Simulation summary

## Sb2B3N3 (P321)
r²SCAN+rVV10 results
magnetic moment: 0.00 μB/atom

## Zn8Se7S (F-43m)
HSE06 hybrid DFT results
magnetic moment: 0.00 μB/atom

## TcZnO3 (R3c)
r2SCAN meta-GGA results
magnetic moment: 0.00 μB/atom

## PbBi3 (Im-3m)
r²SCAN+rVV10 results
magnetic moment: 0.00 μB/atom

## Zn2CuSb2O8 (C2/m)
r2SCAN meta-GGA results
magnetic moment: 0.00 μB/atom

## ScHO (P21/c)
r²SCAN+rVV10 results
magnetic moment: 0.00 μB/atom

## BiRbO3 (Pm-3m)
r2SCAN meta-GGA results
magnetic moment: 0.00 μB/atom

## rock-salt silver chloride
r²SCAN+rVV10 results
magnetic moment: 0.00 μB/atom

## sulvanite-type copper tantalum selenide (P-43m)
HSE06 hybrid DFT results
magnetic moment: 0.00 μB/atom

## ZrHfC (R-3m)
r2SCAN meta-GGA results
magnetic moment: 0.00 μB/atom

## Al2IrRu2CoTi2 (R3m)
DFT (PBEsol) results
magnetic moment: 0.00 μB/atom

## Ca7Si3O (Cmcm)
r2SCAN meta-GGA results
remark: the magnetic order is undecided
magnetic moment: 0.00 μB/atom

## VPtO4 (P-421m)
r²SCAN+U results
magnetic moment: 0.00 μB/atom

## ZnCu3Mg4Ge4 (P-43m)
r²SCAN+rVV10 results
magnetic moment: 0.00 μB/atom

## AgGd2CsS4 (Cmcm)
r²SCAN+rVV10 results
magnetic moment: 0.00 μB/atom

## ThNd9 (R-3m)
r²SCAN+rVV10 results
remark: 4f moments left out
magnetic moment: 0.00 μB/atom

## RhYGe (Pnma)
r2SCAN meta-GGA results
magnetic moment: 0.00 μB/atom

## Pt2IrLuSi (P4mm)
DFT (PBEsol) results
magnetic moment: 0.00 μB/atom

## Cu2YGdO4 (R-3m)
r2SCAN meta-GGA results
magnetic moment: 0.00 μB/atom

## ZnCaO2 (Pnma)
r2SCAN meta-GGA results
magnetic moment: 0.00 μB/atom

## SnSr2AsF3 (P3m1)
rev-vdW-DF2 results
magnetic moment: 0.00 μB/atom

## Sc18C2O6N9H (Pmmm)
r2SCAN meta-GGA results
magnetic moment: 0.00 μB/atom

## Cu3BSe4 (I-42m)
HSE06 hybrid DFT results
magnetic moment: 0.05 μB/atom

## GaAgGeSiP4 (I-4)
r2SCAN meta-GGA results
magnetic moment: 0.00 μB/atom

## V3HfO8 (Pc)
r²SCAN+U results
magnetic moment: 0.25 μB/atom

## Cd3ZnGe2Si2As8 (P-4)
r²SCAN+rVV10 results
magnetic moment: 0.00 μB/atom

## CdCu2GeTeSe3 (Cm)
r²SCAN+rVV10 results
magnetic moment: 0.00 μB/atom

## BaGeAs2O6 (P-3m1)
HSE06 hybrid DFT results
magnetic moment: 0.00 μB/atom

## Ti6Sb2N (P-3m1)
r2SCAN meta-GGA results
remark: the magnetic order is undecided
magnetic moment: 0.04 μB/atom

## Pd4AgO5 (P42/m)
r2SCAN meta-GGA results
remark: the magnetic order is undecided
magnetic moment: 0.08 μB/atom

## BiPbAsS (R3m)
rev-vdW-DF2 results
magnetic moment: 0.00 μB/atom

## AcN (Fm-3m)
r2SCAN meta-GGA results
magnetic moment: 0.00 μB/atom